Simulation summary

Within hybrid DFT (HSE06), BaCaCuZn4Ge3 [P-4m2] is found to have a theoretical electronic band gap of 0.00 eV.

Within rev-vdW-DF2, γ-SeO2 (-3% (001) biaxial strain, out-of-plane dimension fixed) (remark: doubtful) is found to have a hole effective mass (harmonic mean over directions) of 1.914 m₀.

Within PET-MAD-S 1.6 (machine-learned potential), Sn9Si2C [P3m1] (uniaxially strained by -2.4% along [1-100], zero transverse strain) is found to have a ΔE vs. the undeformed cell of 4.020 meV/atom and a uniaxial stress σ (positive in tension) of -1.877 GPa.

CsBrF6 [R-3m] was studied in DFT (PBEsol), where its E_form equals -1.62 eV/atom.

PdAg3Au3In5 [P3m1] was studied in WC (remark: doubtful: it includes the strain energy of another functional's geometry), where its E_form equals -0.04 eV/atom.

Within N12, 8H-ZnS ((11-20) in-plane biaxial strain of +2.4%) is found to have a theoretical minimum direct energy gap of 2.150 eV. Experiment gives unstrained ZnS (8H, P63mc) a band gap of 3.83 eV.

CsAlTe2 [Immm] (at 4 GPa) was studied in hybrid DFT (HSE06), where its theoretical minimum direct energy gap equals 2.487 eV.

VCu [P4/mmm] was studied in PET-OMat-S (machine-learned potential), where its elastic modulus C44 equals 99.00 GPa, its ν_VRH equals 0.371, its isotropic aggregate VP equals 5.405 km/s, its aggregate shear-wave velocity VS equals 2.449 km/s and its elastic Debye temperature θD equals 353.1 K.

C16H4F6P2Se2 [P-1] was studied in HSE06+D3, where its unit-cell edge length a equals 4.000 Å, its b equals 6.217 Å, its lattice parameter c equals 16.23 Å, its density equals 2.223 g/cc and its ⟨dNN⟩ equals 1.346 Å.

Within SevenNet-0 (machine-learned potential), trüstedtite (Ni3Se4) is found to have an isotropic aggregate VP of 4.264 km/s, an aggregate shear-wave velocity VS of 1.514 km/s and an elastic Debye temperature θD of 196.8 K.

Pt2CuAl [Cmmm] was studied in DFT (PBEsol), where its wavenumber of the lowest-lying optical phonon at the Brillouin zone centre (negative if imaginary) equals -29.16 1/cm.

Mg2Nb2O7 [C2/m] was studied in TPSS, where its median energy of optical transitions equals 7.898 eV.

AgAlZrTe4 [I-4] was studied in MACE-MPA-0 (machine-learned potential), where its elastic modulus C44 equals 7.84 GPa, its ν_VRH equals 0.299, its isotropic aggregate VP equals 2.049 km/s, its aggregate shear-wave velocity VS equals 1.096 km/s and its elastic Debye temperature θD equals 109.1 K.

Within DFT-LDA, CsPbCO3H [P-6m2] (pressure: 3 GPa) is found to have a me* of 0.09 m₀.

Within HISS, LaHgGa [P63/mmc] (using the LaZnGa cell parameters) is found to have a theoretical electronic band gap of 0.00 eV.

NiIr2Se4 [C2/m] (uniaxial strain ∥ [001]: -2.4%) was studied in DFT (r2SCAN), where its unit-cell edge length a equals 12.44 Å, its b equals 3.765 Å, its lattice parameter c equals 6.286 Å, its density equals 9.917 g/cc, its ⟨dNN⟩ equals 2.475 Å and its shortest Ir–neighbor distance in the first coordination shell equals 2.465 Å.